Relaxed structures from a DFT study of V on Al's site at the threading mixed (a+c) dislocation in AlN (P63mc)

They can include metastable forms and reference structures, such as a clean host or a free molecule. Learned potentials proposed many of the starting structures, and made any amorphous part.

The defect in the dipole's cell (Al335N336V, charge +1, net moment 1 μB), relaxed in r2SCAN:
672
Lattice="18.421 -18.8895 1.8583 18.7425 18.8895 -2.6399 0 0 9.9566" pbc="T T T"
N 13.541 11.792 -1.686
N 22.887 11.661 -1.556
N 16.701 11.744 -1.472
Al 27.476 7.256 -1.417
N 19.824 11.7 -1.433
N 15.287 14.508 -1.363
Al 25.929 9.868 -1.279
N 18.456 14.42 -1.254
N 21.546 14.379 -1.29
Al 24.428 7.217 -1.085
Al 13.498 9.938 -1.141
Al 26.062 4.588 -1.047
Al 15.112 7.201 -0.995
Al 22.868 9.879 -1.007
Al 24.453 12.528 -1.03
N 20.378 17.098 -0.983
N 17.296 17.151 -0.973
Al 18.258 7.214 -0.884
Al 21.364 7.206 -0.913
Al 16.653 9.92 -0.941
Al 19.782 9.897 -0.896
Al 15.135 12.655 -0.931
Al 16.837 4.513 -0.795
Al 19.959 4.519 -0.767
Al 23.034 4.525 -0.84
Al 18.295 12.6 -0.799
Al 21.398 12.573 -0.831
Al 31.388 1.227 -0.655
Al 24.852 1.86 -0.663
Al 27.921 2.029 -0.748
Al 34.486 0.975 -0.644
Al 18.686 1.818 -0.574
Al 21.773 1.821 -0.595
Al 16.947 15.331 -0.607
Al 20.059 15.284 -0.584
Al 23.587 -0.875 -0.371
Al 26.654 -0.79 -0.403
N 31.921 4.733 -0.326
Al 18.896 18.007 -0.281
Al 25.457 -3.565 -0.093
Al 9.438 0.451 -0.073
Al 33.421 3.703 -0.099
N 30.365 -4.281 0.012
N 7.093 4.413 -0.013
Al 28.641 -3.443 0.119
Al 6.546 0.776 0.051
Al 3.488 0.866 0.057
Al 27.192 -6.252 0.204
Al 13.18 -3.681 0.23
N 28.952 4.711 0.3
N 8.837 7.099 0.312
Al 5.428 3.535 0.387
N 10.376 4.268 0.485
N 27.423 7.278 0.464
N 10.409 9.916 0.475
Al 30.355 -6.133 0.568
N 8.713 -4.662 0.623
Al 8.619 3.43 0.603
Al 30.555 4.051 0.638
N 25.888 9.894 0.606
Al 11.766 -6.366 0.701
Al 7.196 6.204 0.706
N 11.967 7.114 0.662
N 7.166 -7.268 0.781
N 26.049 4.573 0.833
N 24.408 7.219 0.801
N 13.522 9.94 0.777
N 32.638 -1.58 0.915
Al 29.003 6.459 0.876
N 15.128 7.189 0.918
N 22.844 9.893 0.885
N 24.403 12.567 0.858
Al 10.252 -9.009 0.966
Al 10.268 -3.868 0.988
N 13.682 4.408 0.968
N 18.269 7.207 1.019
N 21.363 7.203 0.983
Al 27.462 9.033 1.034
N 16.662 9.923 0.967
N 19.775 9.906 1.003
N 15.154 12.669 0.979
Al 32.227 -3.401 1.111
N 28.03 1.986 1.144
N 16.86 4.492 1.113
N 19.979 4.505 1.134
N 23.048 4.51 1.053
Al 10.364 6.12 1.05
N 18.281 12.621 1.103
N 21.365 12.6 1.065
Al 8.739 -6.408 1.193
N 5.812 -4.571 1.156
N 24.905 1.833 1.238
Al 11.94 8.966 1.208
N 29.627 -0.861 1.271
N 34.497 1.023 1.259
N 31.405 1.328 1.255
N 12.505 1.608 1.33
N 15.613 1.76 1.317
N 18.713 1.799 1.329
N 21.809 1.802 1.306
Al 25.973 6.364 1.304
N 20.007 15.321 1.316
N 16.905 15.358 1.298
Al 27.614 3.78 1.377
Al 13.558 6.253 1.424
Al 24.401 8.995 1.365
Al 13.526 11.769 1.375
N 7.788 -1.967 1.492
N 20.535 -0.908 1.54
N 23.619 -0.895 1.529
N 26.675 -0.808 1.514
Al 12.164 3.435 1.544
Al 22.924 6.311 1.543
Al 15.078 9.016 1.466
Al 22.903 11.658 1.533
N 4.716 -1.834 1.597
N 11.32 -1.333 1.63
N 14.357 -0.997 1.635
N 17.447 -0.92 1.572
Al 34.262 -0.811 1.605
Al 24.614 3.643 1.646
Al 16.716 6.311 1.601
Al 19.838 6.311 1.636
Al 18.22 9.011 1.583
Al 21.327 8.993 1.55
Al 16.693 11.722 1.597
Al 19.823 11.688 1.646
N 18.843 18.05 1.617
N 22.318 -14.389 1.71
N 19.201 -14.34 1.723
Al 7.374 -3.747 1.719
N 22.355 -3.616 1.746
Al 15.326 3.579 1.721
Al 15.272 14.448 1.698
N 19.253 -3.614 1.76
N 25.487 -3.586 1.818
Al 31.311 -0.512 1.774
N 9.413 0.483 1.79
Al 18.455 3.612 1.779
Al 21.552 3.613 1.757
N 33.372 3.758 1.771
Al 18.438 14.391 1.819
Al 21.533 14.358 1.793
Al 18.832 -17.983 1.939
N 16.151 -14.272 1.878
N 20.931 -11.687 1.873
N 24.079 -11.737 1.936
N 22.552 -9.019 1.941
N 20.945 -6.316 1.882
N 24.072 -6.319 1.93
N 16.18 -3.634 1.864
N 6.555 0.818 1.94
Al 23.393 0.925 1.947
Al 26.528 1.044 1.887
N 17.835 -11.645 1.967
N 19.433 -8.991 1.959
N 17.848 -6.307 1.961
Al 4.382 -3.643 1.972
Al 14.132 0.832 2.011
N 3.505 0.896 1.956
Al 17.204 0.896 1.994
Al 20.293 0.907 1.981
Al 33.046 1.971 2.026
N 16.348 -8.974 2.125
N 25.696 -9.03 2.069
N 27.219 -6.267 2.115
N 13.155 -3.758 2.097
N 28.671 -3.508 2.069
Al 29.746 1.874 2.067
Al 17.277 17.115 2.102
Al 20.354 17.071 2.093
Al 20.728 -15.299 2.21
N 14.781 -11.589 2.231
N 14.782 -6.339 2.18
Al 19.024 -1.802 2.214
Al 22.107 -1.798 2.193
Al 25.188 -1.763 2.209
V 28.305 -1.649 2.177
Al 11.173 0.521 2.176
Al 17.663 -15.262 2.29
Al 15.952 -1.824 2.284
Al 9.484 -1.487 2.33
Al 6.336 -1.018 2.273
Al 3.233 -0.925 2.328
N 5.448 3.572 2.295
Al 19.374 -12.582 2.448
Al 22.473 -12.619 2.426
N 13.271 -8.965 2.44
Al 20.82 -4.506 2.384
Al 23.936 -4.498 2.414
Al 12.902 -1.968 2.392
N 30.386 3.687 2.403
Al 20.985 -9.903 2.514
Al 19.409 -7.199 2.526
Al 22.51 -7.212 2.503
N 30.413 -6.143 2.492
Al 17.746 -4.504 2.455
N 8.632 3.435 2.493
Al 16.322 -12.534 2.631
Al 17.903 -9.877 2.615
Al 24.105 -9.934 2.564
Al 25.647 -7.205 2.616
N 11.716 -6.339 2.58
Al 27.091 -4.439 2.578
Al 8.189 1.591 2.648
N 7.223 6.224 2.615
N 11.732 -11.581 2.657
Al 16.349 -7.197 2.689
Al 14.722 -4.548 2.65
Al 5.106 1.741 2.653
Al 2.023 1.8 2.655
Al 27.248 -9.952 2.763
N 10.203 -8.987 2.848
N 10.142 -3.659 2.76
Al 31.966 4.578 2.792
N 28.96 6.364 2.758
Al 14.848 -9.839 2.871
Al 28.803 -7.128 2.884
N 27.423 8.988 2.916
Al 13.318 -12.435 3.025
Al 13.298 -7.199 3.003
N 32.175 -3.436 2.99
Al 7.097 4.373 3.05
N 10.419 6.123 2.973
N 8.684 -6.357 3.072
Al 11.703 -4.548 3.095
Al 30.474 -4.334 3.115
N 11.974 8.958 3.126
N 25.93 6.316 3.19
Al 11.79 -9.833 3.254
N 27.532 3.673 3.252
N 13.586 6.24 3.335
N 24.369 8.972 3.254
N 13.547 11.783 3.292
Al 10.261 -7.237 3.441
N 12.145 3.447 3.437
N 22.889 6.283 3.438
Al 8.808 7.084 3.372
N 15.095 9.016 3.377
N 21.311 8.984 3.446
N 22.887 11.661 3.423
N 34.213 -0.768 3.498
N 24.558 3.594 3.537
Al 29.078 4.641 3.455
N 16.713 6.298 3.506
N 19.817 6.293 3.536
N 18.219 9.011 3.486
Al 10.381 9.903 3.537
N 16.704 11.741 3.506
N 19.825 11.699 3.546
N 7.275 -3.663 3.586
N 31.286 -0.538 3.639
N 15.304 3.559 3.627
Al 10.422 4.294 3.57
Al 27.48 7.249 3.563
N 15.296 14.501 3.613
Al 8.831 -4.619 3.741
N 18.423 3.586 3.683
N 21.508 3.579 3.656
Al 11.949 7.12 3.723
Al 25.931 9.865 3.7
N 18.457 14.421 3.724
N 21.546 14.38 3.689
N 18.847 -17.95 3.841
N 23.34 0.881 3.848
N 26.448 0.957 3.788
N 29.575 1.37 3.847
Al 13.501 9.933 3.84
Al 7.212 -7.246 3.88
N 4.314 -3.597 3.864
N 14.105 0.797 3.907
N 17.169 0.862 3.894
N 20.25 0.872 3.882
N 33.021 2.039 3.91
Al 26.066 4.588 3.935
Al 24.43 7.216 3.894
Al 24.454 12.527 3.949
Al 32.631 -1.672 3.976
Al 13.658 4.449 4.029
Al 15.113 7.199 3.984
Al 16.654 9.918 4.038
Al 22.869 9.878 3.971
Al 15.14 12.65 4.048
N 20.376 17.099 3.995
N 17.29 17.154 4.006
N 20.74 -15.271 4.113
N 18.985 -1.837 4.113
N 22.073 -1.833 4.095
N 25.167 -1.799 4.107
N 28.253 -1.709 4.099
N 11.154 0.552 4.051
Al 23.036 4.524 4.138
Al 18.259 7.213 4.094
Al 21.364 7.205 4.066
Al 19.783 9.897 4.082
Al 21.399 12.573 4.148
N 17.657 -15.231 4.185
N 15.911 -1.865 4.18
N 9.427 -1.384 4.233
N 6.277 -0.964 4.176
N 3.175 -0.878 4.229
Al 27.893 2.035 4.236
Al 16.837 4.513 4.183
Al 19.959 4.519 4.212
Al 18.296 12.6 4.179
N 19.367 -12.563 4.345
N 22.483 -12.595 4.329
Al 5.825 -4.592 4.254
N 17.704 -4.535 4.349
N 20.793 -4.529 4.285
N 23.929 -4.518 4.322
N 12.882 -2.023 4.271
Al 34.493 0.975 4.335
Al 24.851 1.856 4.313
N 20.977 -9.895 4.414
N 19.383 -7.209 4.423
N 22.503 -7.218 4.407
Al 29.577 -0.483 4.438
Al 31.445 1.207 4.364
Al 12.504 1.673 4.4
Al 15.594 1.79 4.391
Al 18.686 1.818 4.404
Al 21.773 1.82 4.382
Al 16.947 15.331 4.373
Al 20.059 15.284 4.394
N 16.291 -12.522 4.519
N 17.876 -9.875 4.507
N 24.116 -9.926 4.471
N 25.66 -7.211 4.529
N 14.66 -4.587 4.535
N 27.116 -4.456 4.488
N 8.137 1.654 4.539
Al 17.369 -17.044 4.569
N 16.303 -7.218 4.579
Al 7.735 -2.041 4.591
Al 17.427 -0.896 4.649
Al 20.508 -0.891 4.617
Al 23.585 -0.876 4.609
Al 26.638 -0.792 4.602
N 1.975 1.843 4.554
N 5.062 1.789 4.552
N 27.275 -9.957 4.68
Al 4.686 -1.866 4.675
Al 11.291 -1.213 4.725
Al 14.342 -0.955 4.711
N 31.834 4.643 4.651
Al 18.894 18.008 4.698
Al 19.239 -14.374 4.806
Al 22.341 -14.418 4.784
N 14.796 -9.87 4.758
N 28.834 -7.14 4.802
Al 19.235 -3.598 4.838
Al 22.329 -3.601 4.82
N 13.237 -12.528 4.904
N 13.24 -7.234 4.888
Al 16.177 -3.609 4.949
Al 25.457 -3.568 4.892
Al 9.438 0.451 4.905
Al 33.404 3.694 4.883
Al 16.204 -14.319 4.97
Al 24.074 -11.751 5.005
Al 20.944 -11.7 4.951
Al 19.441 -8.991 5.04
Al 22.545 -9.019 5.015
Al 17.85 -6.297 5.046
Al 20.935 -6.306 4.96
Al 24.05 -6.309 5.002
N 11.619 -4.631 4.964
N 30.401 -4.302 4.994
Al 6.546 0.777 5.029
Al 3.488 0.867 5.036
N 7.093 4.413 4.965
Al 17.865 -11.662 5.053
N 11.74 -9.877 5.136
Al 25.675 -9.033 5.137
Al 28.659 -3.521 5.131
Al 16.369 -8.98 5.216
Al 27.189 -6.262 5.189
Al 13.18 -3.682 5.209
Al 14.819 -11.638 5.333
N 10.204 -7.275 5.321
Al 14.801 -6.32 5.275
N 28.979 4.638 5.312
N 8.837 7.099 5.29
Al 5.427 3.536 5.366
N 27.434 7.255 5.44
Al 13.311 -8.98 5.536
N 10.376 4.268 5.463
N 10.409 9.916 5.453
Al 30.365 -6.151 5.554
N 8.714 -4.663 5.601
Al 8.619 3.431 5.581
N 11.967 7.114 5.641
N 25.893 9.886 5.584
Al 11.766 -6.368 5.68
Al 30.538 3.854 5.734
Al 7.195 6.205 5.684
Al 11.787 -11.617 5.758
N 7.167 -7.27 5.76
N 26.054 4.56 5.815
N 24.412 7.214 5.78
N 13.522 9.942 5.756
N 24.405 12.564 5.836
Al 10.254 -9.013 5.947
N 32.628 -1.598 5.882
N 13.682 4.408 5.947
Al 29.011 6.411 5.856
N 15.128 7.19 5.896
N 16.662 9.923 5.945
N 22.846 9.891 5.863
Al 10.269 -3.87 5.967
N 23.047 4.509 6.031
Al 10.364 6.12 6.029
N 18.27 7.207 5.998
N 21.364 7.202 5.961
Al 27.467 9.016 6.009
N 19.776 9.906 5.982
N 21.366 12.599 6.044
N 15.154 12.669 5.957
N 5.812 -4.572 6.135
Al 32.231 -3.423 6.087
N 27.943 1.95 6.108
N 16.859 4.492 6.091
N 19.979 4.505 6.112
N 18.281 12.62 6.081
Al 8.74 -6.409 6.172
N 34.485 1.034 6.242
N 31.424 1.371 6.237
N 24.882 1.825 6.214
Al 11.939 8.967 6.187
N 29.548 -0.549 6.312
N 12.504 1.608 6.308
N 15.612 1.76 6.295
N 18.71 1.798 6.307
N 21.801 1.801 6.284
Al 25.978 6.353 6.283
Al 24.403 8.991 6.343
N 20.007 15.32 6.295
N 16.902 15.357 6.278
Al 27.611 3.741 6.377
Al 13.558 6.254 6.403
Al 15.078 9.017 6.445
Al 13.522 11.774 6.354
N 17.318 -16.999 6.466
N 7.788 -1.967 6.471
N 20.532 -0.909 6.519
N 23.613 -0.899 6.509
N 26.665 -0.83 6.486
Al 12.164 3.435 6.523
Al 22.925 6.309 6.521
Al 21.328 8.992 6.529
Al 22.904 11.656 6.511
N 4.715 -1.834 6.575
N 11.319 -1.334 6.608
N 14.357 -0.998 6.613
N 17.446 -0.921 6.55
Al 34.256 -0.805 6.583
Al 24.611 3.636 6.624
Al 16.716 6.312 6.579
Al 19.838 6.311 6.614
Al 18.22 9.011 6.561
Al 16.692 11.723 6.576
Al 19.824 11.688 6.625
N 18.845 18.05 6.595
N 22.317 -14.389 6.689
N 19.196 -14.341 6.702
Al 7.375 -3.747 6.697
N 19.251 -3.616 6.738
N 22.353 -3.619 6.724
Al 31.314 -0.539 6.731
Al 15.325 3.579 6.699
Al 21.55 3.612 6.735
Al 15.263 14.449 6.677
N 16.179 -3.636 6.843
N 25.485 -3.59 6.799
N 9.412 0.483 6.768
Al 18.454 3.612 6.758
N 33.375 3.784 6.752
Al 18.436 14.39 6.798
Al 21.533 14.357 6.772
Al 18.834 -17.983 6.919
N 16.134 -14.278 6.856
N 20.928 -11.688 6.851
N 24.078 -11.737 6.914
N 17.827 -11.649 6.945
N 19.429 -8.993 6.937
N 22.55 -9.02 6.92
N 17.845 -6.311 6.94
N 20.944 -6.318 6.861
N 24.071 -6.321 6.908
N 6.554 0.817 6.919
N 3.504 0.896 6.934
Al 23.378 0.92 6.927
Al 26.476 1.003 6.876
Al 29.57 1.346 6.894
N 25.696 -9.028 7.048
Al 4.383 -3.643 6.95
N 28.664 -3.485 7.01
Al 14.131 0.831 6.989
Al 17.203 0.896 6.973
Al 20.288 0.906 6.959
Al 33.036 1.999 7.029
N 16.339 -8.984 7.104
N 27.219 -6.263 7.098
N 13.154 -3.76 7.076
Al 17.28 17.115 7.08
Al 20.355 17.071 7.072
Al 20.726 -15.298 7.188
N 14.756 -11.619 7.215
N 14.78 -6.343 7.159
Al 19.022 -1.804 7.192
Al 22.105 -1.801 7.172
Al 25.192 -1.764 7.187
Al 28.275 -1.643 7.159
Al 11.173 0.521 7.154
Al 17.656 -15.261 7.268
Al 15.951 -1.825 7.262
Al 9.483 -1.487 7.308
Al 6.336 -1.018 7.252
Al 3.232 -0.925 7.307
N 5.448 3.572 7.273
Al 19.37 -12.582 7.426
Al 22.471 -12.619 7.404
N 13.265 -8.974 7.418
Al 17.744 -4.507 7.433
Al 20.819 -4.508 7.363
Al 23.938 -4.5 7.393
Al 12.901 -1.969 7.371
Al 20.983 -9.904 7.492
Al 24.105 -9.933 7.542
Al 19.407 -7.201 7.505
Al 22.509 -7.213 7.481
N 30.408 -6.14 7.474
N 8.632 3.435 7.471
N 30.416 3.732 7.508
Al 16.314 -12.539 7.612
N 11.72 -11.6 7.633
Al 17.899 -9.88 7.593
Al 25.648 -7.201 7.596
N 11.715 -6.343 7.559
Al 14.721 -4.551 7.629
Al 27.114 -4.42 7.553
Al 8.189 1.591 7.626
Al 5.105 1.741 7.631
Al 2.022 1.8 7.633
N 7.223 6.225 7.594
Al 27.247 -9.951 7.741
Al 16.346 -7.203 7.667
N 10.142 -3.661 7.74
N 28.951 6.387 7.732
Al 14.837 -9.857 7.848
N 10.204 -8.995 7.827
Al 31.97 4.632 7.774
Al 28.8 -7.128 7.863
N 27.419 8.994 7.893
Al 13.285 -12.494 7.998
Al 13.296 -7.206 7.982
N 32.165 -3.442 7.966
Al 7.098 4.373 8.028
N 10.419 6.123 7.951
N 8.685 -6.361 8.05
Al 11.702 -4.552 8.074
Al 30.437 -4.312 8.075
N 11.973 8.959 8.104
Al 11.787 -9.85 8.235
N 27.523 3.667 8.242
N 25.929 6.317 8.17
N 24.368 8.972 8.232
N 13.585 6.241 8.313
Al 10.261 -7.243 8.42
N 12.145 3.447 8.415
Al 29.064 4.653 8.396
N 22.888 6.283 8.416
Al 8.808 7.084 8.35
N 15.093 9.018 8.355
N 21.31 8.985 8.425
N 34.219 -0.767 8.473
N 24.554 3.595 8.515
Al 10.423 4.294 8.549
N 16.712 6.299 8.484
N 19.816 6.294 8.514
N 18.218 9.012 8.464
Al 10.381 9.906 8.515
N 7.276 -3.664 8.563
N 31.302 -0.546 8.592
N 15.304 3.559 8.606
N 21.507 3.58 8.634
Al 8.831 -4.622 8.719
N 18.422 3.586 8.661
Al 11.949 7.121 8.701
N 18.843 -17.949 8.82
N 4.314 -3.598 8.842
N 23.34 0.883 8.83
N 26.445 0.965 8.783
N 29.536 1.286 8.78
Al 7.214 -7.252 8.857
N 14.105 0.798 8.885
N 17.169 0.863 8.872
N 20.25 0.873 8.861
N 33.008 2.046 8.911
N 28.219 -1.687 9.043
Al 32.64 -1.664 8.964
N 11.154 0.552 9.03
Al 13.658 4.45 9.007
N 20.741 -15.27 9.091
N 18.985 -1.836 9.091
N 22.073 -1.832 9.074
N 25.166 -1.795 9.092
N 17.658 -15.228 9.163
Al 5.825 -4.594 9.232
N 12.883 -2.023 9.249
N 15.912 -1.864 9.158
N 9.427 -1.385 9.211
N 6.277 -0.965 9.154
N 3.176 -0.879 9.207
N 19.369 -12.562 9.322
N 22.484 -12.595 9.307
N 17.705 -4.533 9.327
N 20.794 -4.528 9.263
N 23.928 -4.517 9.301
N 20.979 -9.894 9.392
N 24.117 -9.925 9.45
N 19.385 -7.208 9.401
N 22.504 -7.218 9.386
Al 29.586 -0.544 9.389
Al 12.505 1.673 9.378
Al 15.594 1.79 9.369
Al 17.365 -17.041 9.548
N 16.298 -12.513 9.498
N 17.88 -9.871 9.485
N 25.661 -7.207 9.508
N 14.661 -4.585 9.513
N 27.119 -4.443 9.472
N 8.137 1.654 9.517
N 1.974 1.843 9.532
N 5.062 1.788 9.53
N 16.305 -7.213 9.556
Al 7.736 -2.042 9.569
Al 17.428 -0.896 9.628
Al 20.508 -0.89 9.595
N 27.275 -9.957 9.658
N 14.802 -9.855 9.733
Al 4.687 -1.868 9.653
Al 11.291 -1.212 9.703
Al 14.343 -0.954 9.689
Al 19.241 -14.373 9.783
Al 22.341 -14.418 9.762
N 28.832 -7.139 9.781
Al 19.236 -3.597 9.816
Al 22.33 -3.6 9.797
Al 16.211 -14.309 9.95
N 13.25 -12.488 9.873
Al 20.946 -11.7 9.929
N 13.241 -7.23 9.866
Al 20.936 -6.305 9.938
N 11.62 -4.629 9.943
Al 16.178 -3.607 9.927
Al 24.075 -11.75 9.983
Al 17.871 -11.658 10.032
Al 19.443 -8.989 10.019
Al 22.546 -9.018 9.994
Al 17.853 -6.294 10.023
Al 24.051 -6.308 9.98
N 11.741 -9.868 10.115
Al 25.676 -9.031 10.114
Al 16.373 -8.973 10.192
Al 14.827 -11.619 10.302
N 10.203 -7.272 10.299
Al 14.803 -6.317 10.253
Al 13.313 -8.976 10.512
Al 11.786 -11.61 10.73
N 17.315 -16.998 11.445
